First-principles data

Formula & Symmetry & Method & Result \\
\hline
Ti2CrRh9 & #123 & DFT (r2SCAN) & net spin moment 0.00 μ_B/atom \\
AgCo(SO4)2 & #2 & r²SCAN+U & conduction-band effective mass 44.00 m_0 \\
NaLiCeSe3 & #11 & r²SCAN+rVV10 & effective mass of holes in the [101] direction 0.91 m_0; mh* (∥ b) 3.5 m_0; hole mass along an axis tilted 19° from [10−1] 8.5 m_0 \\
LaTi3O7 & #11 & r²SCAN+U & Bader volume averaged over La sites 18.6 Å³; Bader volume averaged over Ti sites 7.2 Å³; Bader volume averaged over O sites 13.1 Å³ \\
Cs2Li2ThSe4 & C2/m & r²SCAN+rVV10 & ΔE_hull 0.0 meV per atom; atomisation energy per atom 4.17 eV atom⁻¹; ρ_calc 5.10 g/cm^3; formation enthalpy with spin-orbit coupling -1.731 eV atom⁻¹ \\
Sc6NbTe2 & #189 & DFT (r2SCAN) & enthalpy of formation -0.60 eV atom⁻¹ \\
HfZr3Ni2 & P4mm & DFT (r2SCAN) & worst-axis ρ0λ 15.1 ×10⁻¹⁶ Ω m² \\
K(NH3)2NH2 & C2221 & r²SCAN+rVV10 shifted to the HSE06 gap & refractive index along the a axis at 589 nm 1.57; refractive index nb at 589 nm 1.64; refractive index along the c axis at 589 nm 1.55 \\